Calculated properties

* Sn(NH3)2F4 (P21/c): r²SCAN+rVV10 1s-projected electron count per H site in the occupied bands 0.4, centroid of the occupied H 1s PDOS (E_VBM = 0) -4.84 eV, 2p-projected electron count per F site in the occupied bands 5.7, centroid of the occupied F 2p PDOS (E_VBM = 0) -1.19 eV
* Sc3I7Br (P3m1): r²SCAN+rVV10 3d-projected electron count per Sc site in the occupied bands 1.7, DOS-weighted average of E − E_F over occupied Sc 3d states -3.67 eV, 5p-projected electron count per I site in the occupied bands 5.3, DOS-weighted average of E − E_F over occupied I 5p states -3.83 eV, 4p-projected electron count per Br site in the occupied bands 5.4, DOS-weighted average of E − E_F over occupied Br 4p states -5.51 eV
* Sr4IrO6 (R-3c): r²SCAN 5d-projected electron count per Ir site in the occupied bands 6.8, centroid of the occupied Ir 5d PDOS (E_VBM = 0) -3.56 eV, 2p-projected electron count per O site in the occupied bands 5.2, centroid of the occupied O 2p PDOS (E_VBM = 0) -3.30 eV
* Sc4SiTe3 (P2/c): r²SCAN 3d-projected electron count per Sc site in the occupied bands 1.9, DOS-weighted average of E − E_F over occupied Sc 3d states -2.61 eV, 3p-projected electron count per Si site in the occupied bands 3.4, DOS-weighted average of E − E_F over occupied Si 3p states -2.27 eV, 5s-projected electron count per Te site in the occupied bands 1.7, DOS-weighted average of E − E_F over occupied Te 5s states -12.45 eV
* TlRu(SO4)2 (C2/m): r²SCAN 3p-projected electron count per S site in the occupied bands 1.2, centroid of the occupied S 3p PDOS (E_VBM = 0) -8.25 eV, 2p-projected electron count per O site in the occupied bands 4.8, centroid of the occupied O 2p PDOS (E_VBM = 0) -5.09 eV
* V4SnC2As (P-6m2): r²SCAN 3d-projected electron count per V site in the occupied bands 3.9, DOS-weighted average of E − E_F over occupied V 3d states -2.72 eV, 5s-projected electron count per Sn site in the occupied bands 1.4, DOS-weighted average of E − E_F over occupied Sn 5s states -7.92 eV, 5p-projected electron count per Sn site in the occupied bands 2.8, DOS-weighted average of E − E_F over occupied Sn 5p states -3.99 eV
* Pd4CuAl3 (P4/mmm): r²SCAN 4d-projected electron count per Pd site in the occupied bands 9.4, DOS-weighted average of E − E_F over occupied Pd 4d states -3.90 eV, 3d-projected electron count per Cu site in the occupied bands 9.8, DOS-weighted average of E − E_F over occupied Cu 3d states -2.43 eV, 3p-projected electron count per Al site in the occupied bands 2.2, DOS-weighted average of E − E_F over occupied Al 3p states -4.29 eV
* MnPdO6 (P1): r²SCAN+rVV10 3d-projected electron count per Mn site in the occupied bands 4.8, centroid of the occupied Mn 3d PDOS (E_VBM = 0) -3.51 eV, 4d-projected electron count per Pd site in the occupied bands 7.7, centroid of the occupied Pd 4d PDOS (E_VBM = 0) -4.01 eV, 2p-projected electron count per O site in the occupied bands 4.5, centroid of the occupied O 2p PDOS (E_VBM = 0) -2.75 eV
* TiTa3 (P4/mmm): r²SCAN 3d-projected electron count per Ti site in the occupied bands 2.8, DOS-weighted average of E − E_F over occupied Ti 3d states -1.29 eV, 5d-projected electron count per Ta site in the occupied bands 4.1, DOS-weighted average of E − E_F over occupied Ta 5d states -1.68 eV
* CuCo4InSe8 (F-43m): r²SCAN 3d-projected electron count per Cu site in the occupied bands 9.7, centroid of the occupied Cu 3d PDOS (E_VBM = 0) -2.17 eV, 3d-projected electron count per Co site in the occupied bands 7.7, centroid of the occupied Co 3d PDOS (E_VBM = 0) -1.76 eV, 5s-projected electron count per In site in the occupied bands 1.0, centroid of the occupied In 5s PDOS (E_VBM = 0) -7.00 eV
* RuAuSb6 (C2/m): r²SCAN+rVV10 5p-projected electron count per Sb site in the occupied bands 3.2, DOS-weighted average of E − E_F over occupied Sb 5p states -3.63 eV
* VPtAl2 (P4/mmm): r²SCAN 3d-projected electron count per V site in the occupied bands 4.0, DOS-weighted average of E − E_F over occupied V 3d states -1.46 eV, 5d-projected electron count per Pt site in the occupied bands 9.0, DOS-weighted average of E − E_F over occupied Pt 5d states -4.02 eV, 3p-projected electron count per Al site in the occupied bands 2.3, DOS-weighted average of E − E_F over occupied Al 3p states -3.95 eV
* Rb2LiAlBi2 (Ibam): r²SCAN+rVV10 4p-projected electron count per Rb site in the occupied bands 6.0, centroid of the occupied Rb 4p PDOS (E_VBM = 0) -12.17 eV, 3p-projected electron count per Al site in the occupied bands 1.9, 6s-projected electron count per Bi site in the occupied bands 1.7, centroid of the occupied Bi 6s PDOS (E_VBM = 0) -10.23 eV, 6p-projected electron count per Bi site in the occupied bands 4.2
* La2B3Br (P-6m2): r²SCAN 5d-projected electron count per La site in the occupied bands 2.0, DOS-weighted average of E − E_F over occupied La 5d states -3.09 eV, 4f-projected electron count per La site in the occupied bands 0.2, DOS-weighted average of E − E_F over occupied La 4f states -2.70 eV, 2p-projected electron count per B site in the occupied bands 2.3, DOS-weighted average of E − E_F over occupied B 2p states -4.15 eV
* Y2CuAl8 (P4/mmm): r²SCAN 4d-projected electron count per Y site in the occupied bands 2.7, DOS-weighted average of E − E_F over occupied Y 4d states -2.64 eV, 3d-projected electron count per Cu site in the occupied bands 9.7, DOS-weighted average of E − E_F over occupied Cu 3d states -4.62 eV, 3p-projected electron count per Al site in the occupied bands 2.1, DOS-weighted average of E − E_F over occupied Al 3p states -3.52 eV
* La4RuAg (F-43m): r²SCAN 4d-projected electron count per Ag site in the occupied bands 9.8, DOS-weighted average of E − E_F over occupied Ag 4d states -4.67 eV
* La3Cu4Ge2 (C2/m): r²SCAN 4s-projected electron count per Ge site in the occupied bands 1.4, DOS-weighted average of E − E_F over occupied Ge 4s states -8.39 eV, 4p-projected electron count per Ge site in the occupied bands 3.3, DOS-weighted average of E − E_F over occupied Ge 4p states -2.08 eV
* Y2PtAuGa4 (Amm2): r²SCAN 4s-projected electron count per Ga site in the occupied bands 1.1, DOS-weighted average of E − E_F over occupied Ga 4s states -7.05 eV, 4p-projected electron count per Ga site in the occupied bands 2.3, DOS-weighted average of E − E_F over occupied Ga 4p states -3.41 eV
* ZrRuB4 (Pbam): r²SCAN 4d-projected electron count per Zr site in the occupied bands 2.8, DOS-weighted average of E − E_F over occupied Zr 4d states -4.19 eV, 4d-projected electron count per Ru site in the occupied bands 7.1, DOS-weighted average of E − E_F over occupied Ru 4d states -3.80 eV, 2p-projected electron count per B site in the occupied bands 2.5, DOS-weighted average of E − E_F over occupied B 2p states -5.57 eV
* Hf2ZrNi4As4 (Pm): r²SCAN 4s-projected electron count per As site in the occupied bands 1.5, DOS-weighted average of E − E_F over occupied As 4s states -12.32 eV, 4p-projected electron count per As site in the occupied bands 3.8, DOS-weighted average of E − E_F over occupied As 4p states -4.53 eV
* C12H10CoKN10 (C2/c): r²SCAN+rVV10 2p-projected electron count per N site in the occupied bands 3.6, centroid of the occupied N 2p PDOS (E_VBM = 0) -3.46 eV, 1s-projected electron count per H site in the occupied bands 0.6, centroid of the occupied H 1s PDOS (E_VBM = 0) -7.06 eV
* Ca3AgGa3Sn2 (P-62m): r²SCAN 4d-projected electron count per Ag site in the occupied bands 9.7, DOS-weighted average of E − E_F over occupied Ag 4d states -5.29 eV, 4s-projected electron count per Ga site in the occupied bands 1.3, DOS-weighted average of E − E_F over occupied Ga 4s states -6.09 eV, 4p-projected electron count per Ga site in the occupied bands 2.5, DOS-weighted average of E − E_F over occupied Ga 4p states -2.88 eV
* PrPd2As2 (I4/mmm): r²SCAN 4p-projected electron count per As site in the occupied bands 3.5, DOS-weighted average of E − E_F over occupied As 4p states -4.37 eV
* Li2BiS3 (P-1): r²SCAN 6s-projected electron count per Bi site in the occupied bands 1.9, centroid of the occupied Bi 6s PDOS (E_VBM = 0) -10.18 eV, 6p-projected electron count per Bi site in the occupied bands 2.2, 3p-projected electron count per S site in the occupied bands 4.8, centroid of the occupied S 3p PDOS (E_VBM = 0) -2.29 eV